Simulation summary

- methylated amorphous SiO2 as a model for SiOCH, with 2.8 Si–CH3 nm⁻² and 1.4 OH nm⁻², tricarbonyl(trimethylenemethane)ruthenium adsorbed on a full inhibitor layer of methanesulfonic acid (bound by MeSO3H + OH* → CH3SO3* + H2O; 0.7 per nm²), 1.45 nm² cell, gas at 10 Pa: transition-state theory on r2SCAN+rVV10 (remark: not checked against measurements; one patch of a glass that a learned potential made; the slab may have a lower form; with estimated vibrations) log10 of the equilibrium site occupancy (fraction of sites) by the intact molecule at 250 °C, neglecting reactions -9.9